crystal & space group & system & functional & remark & result & experiment \\
\hline
Ru3Ni2 & Cmmm & - & PBEsol & without LO-TO splitting & top zone-centre optical mode 332 cm⁻¹ & - \\
half-Heusler CoSbV & - & at 2.5 GPa & LDA & - & magnetization M 0.33 μB/atom & CoSbV (C1_b half-Heusler, F-43m) at ambient pressure: saturation moment per atom 0.06 μB \\
β-AsBiO$_{4}$ & - & -1.5% biaxial strain in the (110) plane & r2SCAN & - & lowest optical phonon frequency at Γ (imaginary shown as negative) 78.01 cm⁻¹; ⟨ε$_{∞}$⟩ 4.966; static refractive index n(0) averaged over directions 2.228 & unstrained AsBiO4 (tetrarooseveltite, scheelite type, I41/a): refractive index 2.2 (at 589 nm, mean index) \\
GaIn$_{3}$P$_{3}$Sb & #8 & - & r2SCAN & without LO-TO splitting & top zone-centre optical mode 341 cm⁻¹ & - \\
K$_{3}$S$_{2}$Se$_{2}$Ta & #42 & - & PET-OMAD-S (machine-learned potential) & - & cell volume per atom 30.1 Å³ per atom & - \\
Ru$_{2}$VZn & #123 & -1.5% uniaxial strain along [110] & PET-MAD-S 1.6 (machine-learned potential) & - & lowest optical phonon frequency at Γ (imaginary shown as negative) 119.9 cm⁻¹ & - \\
Ba$_{2}$LaO$_{6}$Ta & #148 & +1.6% uniaxial strain along [1-100] & ωB97X & doubtful: the cells may differ in a second way, such as a distortion that only some of them made, so their differences needn't come from the stated change & theoretical E$_{gap}$ 10.19 eV & - \\
Al$_{4}$InP$_{2}$Sb$_{3}$ & #160 & - & r2SCAN & - & lowest optical phonon frequency at Γ (imaginary shown as negative) 33.68 cm⁻¹; mean phonon thermal conductivity κ$_{ph}$ at a temperature of 300 K 15.56 W/(m·K); κ$_{L}$ perpendicular to c at room temperature 20.07 W/(m·K); mean phonon thermal conductivity κ$_{ph}$ at room temperature, excluding phonon-isotope scattering 15.77 W/(m·K) & - \\